{"formula": "C2H6 adsorbed on Al/Cu-terminated η2-CuAl(001) (axes b < c < a)", "xc": "RPBE//rev-vdW-DF2", "remark": "the same calculation in rev-vdW-DF2 missed its lab check", "adsorption energy (negative if bound) [eV]": 0.11, "formation energy (against CH4(g) and H2(g)) [eV]": 0.93}
{"formula": "Nb_6 cluster on the clean Ti-terminated TiN(111) surface", "case": "lowest form found, unreacted with the surface", "xc": "RPBE", "remark": "the same calculation in r2SCAN+rVV10 missed its lab check; a larger cell may hold a lower, longer shape; the program warned about an electronic state; the slab's magnetism may be an artefact", "binding energy per atom against isolated adatoms (positive if bound) [eV]": 0.81, "energy to detach one atom as an isolated adatom [eV]": 1.04}